Computed values

Task: estimate the DFT-r2SCAN result for YScGa2N4 (I-4).
Answer: directional harmonic mean hole mass ⟨1/mh*⟩⁻¹ 1.919 m₀

Q: What does DFT-PBEsol give for BiZrBaNaO6 (F-43m, no. 216) (+0.5% biaxial strain in the (001) plane) (remark: doubtful)?
A: The directional harmonic mean hole mass ⟨1/mh*⟩⁻¹ is 1.452 m₀.

Q: What does WC give for ZrHfO4 (Pnc2) (remark: doubtful)?
A: The directional harmonic mean hole mass ⟨1/mh*⟩⁻¹ is 2.432 m₀.

Q: What does DFT-PBEsol give for GaIn3O6 (R32, no. 155) (remark: doubtful)?
A: The directional harmonic mean hole mass ⟨1/mh*⟩⁻¹ is 1.657 m₀.

Q: What does PBE+U give for HfTi3O8 (Cmmm) (+3% biaxial strain in the (100) plane, other dimensions held)?
A: The directional harmonic mean hole mass ⟨1/mh*⟩⁻¹ is 2.207 m₀.

Q: What does GFN1-xTB (tight binding) give for SnSi4C5 (P3m1)?
A: The directional harmonic mean hole mass ⟨1/mh*⟩⁻¹ is 1.086 m₀, the arithmetic mean of the Voigt and Reuss shear moduli is 121.4 GPa, the VRH Young's modulus is 302.7 GPa, the elastic modulus C11 is 398.7 GPa and the elastic modulus C12 is 123.0 GPa.

Q: What does DFT-PBE give for α-quartz SiO2 (P3221) (at 8 GPa) (remark: doubtful)?
A: The directional harmonic mean hole mass ⟨1/mh*⟩⁻¹ is 4.427 m₀.

Q: What does RPBE+D3 give for In2GaAlS6 (P-6m2)?
A: The directional harmonic mean hole mass ⟨1/mh*⟩⁻¹ is 0.914 m₀.

Task: estimate the DFT-PBEsol result for CdCu2SiSe4 (I-4, no. 82) (-1.2% biaxial strain in the (001) plane).
Answer: directional harmonic mean hole mass ⟨1/mh*⟩⁻¹ 0.159 m₀, strain energy 1.463 meV atom⁻¹ and average in-plane stress (tensile positive) -0.851 GPa

Q: What does DFT (LDA) give for Cs2SnGeBr6 (P4/m) (+1.6% biaxial strain in the (100) plane) (remark: doubtful: the gap is so narrow that the bands may be inverted)?
A: The directional harmonic mean hole mass ⟨1/mh*⟩⁻¹ is 0.044 m₀.

Q: What does DFT-r2SCAN give for Al2ScN3 (P63mc, no. 186)?
A: The directional harmonic mean hole mass ⟨1/mh*⟩⁻¹ is 2.127 m₀.

Q: What does DFT-PBE give for SnTiSr2O6 (I4/m, no. 87) (+2.4% biaxial strain in the (001) plane, other dimensions held) (remark: doubtful)?
A: The directional harmonic mean hole mass ⟨1/mh*⟩⁻¹ is 1.677 m₀.